crystal; system; method; remark; harmonic normal-mode frequency [cm^-1]
bare Si(100), with buckled dimers (p(2×2)); "band of the rock of CH3 bonded to C (mixed with the rock of CH3 bonded to N; rock of CH2 bonded to C and N; the highest in wavenumber of 4 such; one mode per cell) at the reacting site after the step Hf(NEtMe)4 → Hf(NEtMe)3* + NEtMe*, 1.2 nm² cell"; PBEsol; the product may have lower forms; 1202